Simulation summary

| Compound | Symmetry | Functional | Remark | Volume [Å³/atom] |
|---|---|---|---|---|
| SnCaNa2Cl6 | R3, rhombohedral | DFT (LDA) | - | 25 |
| FeLaBa2O6 | Fm-3m, cubic | LC-ωPBE | not the ground state | 14 |